Lu-doped wurtzite Ga0.75Sc0.25N with Lu on 4.17% of cation sites, stress-free, one quasi-random Ga34Sc12Lu2N48 cell
functional: r2SCAN+rVV10
volume per cation site: 24.38 Å³
c/a ratio: 1.580
mean internal parameter u: 0.3852

wz-GaN:Zn,Ta with 8.33% Zn and 4.17% Ta as percentages of all cation sites, stress-free, one quasi-random Ga42Zn4Ta2N48 cell
functional: r2SCAN+rVV10
volume per cation site: 22.94 Å³
c/a ratio: 1.625
mean internal parameter u: 0.3770

P21/c ZrO2 with 6.25% of the cations replaced by Y, charge-balanced by O vacancies at 1.56% site concentration, clamped to the polar phase's (001) plane at -1% biaxial strain, in its own lowest orientation, one quasi-random Zr30Y2O63 cell
functional: r2SCAN+rVV10
volume per cation site: 34.81 Å³
mean in-plane stress (positive if tensile): -5.3 GPa

aluminum- and cerium-doped Pca2_1 HfO2 with the two dopants on 12.5% and 6.25% of the cation sites respectively and 3.12% of the O sites vacant for charge compensation, stress-free, one quasi-random Hf26Al4Ce2O62 cell
functional: r2SCAN+rVV10
volume per cation site: 32.89 Å³
mean polar displacement of the anions from their fluorite sites: 0.222 Å

antipolar orthorhombic (Pbca) Hf0.5Zr0.5O2 with In on 3.12% of the cation sites and Ta on 3.12% of the cation sites, stress-free, one quasi-random Hf15Zr15InTaO64 cell
functional: r2SCAN+rVV10
volume per cation site: 33.22 Å³

wurtzite AlN with Li on 4.17% of the cation sites and Ti on 8.33% of the cation sites, stress-free, one quasi-random Al42Ti4Li2N48 cell, uniform polarization reversal through the layered hexagonal structure
functional: r2SCAN+rVV10
volume per cation site (at the transition state): 19.97 Å³
c/a ratio (at the transition state): 1.312
calculated band gap (at the transition state): 1.7 eV

polar orthorhombic (Pca21) ZrO2 with Sr on 3.12% of the cation sites and compensating vacancies on 1.56% of the O sites, (001) film at -2% biaxial strain, one quasi-random Zr31SrO63 cell
functional: r2SCAN+rVV10
volume per cation site: 33.25 Å³
mean polar displacement of the anions from their fluorite sites: 0.300 Å
mean in-plane stress (positive if tensile): -9.2 GPa

HfO2 in the tetragonal P42/nmc phase with 6.25% cerium substitution on the cation sublattice, clamped to the polar phase's (111) plane at -3% biaxial strain, in its own lowest orientation, one quasi-random Hf30Ce2O64 cell
functional: r2SCAN+rVV10
remark: the tetragonal cell is distorted, and is tetragonal only on average
volume per cation site: 34.36 Å³
mean in-plane stress (positive if tensile): 1.3 GPa